Q: What does PBE+D3(BJ) give for monoclinic ordered TaS0.75Se1.25 in Pm, No. 6 ((001)-plane biaxial strain: +0.5%)?
A: The energy relative to the unstrained cell is 0.543 meV/atom and the mean in-plane stress, positive in tension is 1.088 GPa.

Task: estimate the MACE-MPA-0 (machine-learned potential) result for monoclinic SnGe4C in P2_1, No. 4.
Answer: lowest optical phonon at the zone centre (negative if imaginary) 56.84 cm⁻¹